{"formula": "(100) Ag2Cu3 surface", "sg": "P4/mmm, no. 123", "case": "9.7-Å-thick slab", "xc": "r²SCAN", "near-Fermi-level density of states (DOS, window half-width ≈ 0.2 eV) [states/eV per atom]": 0.314}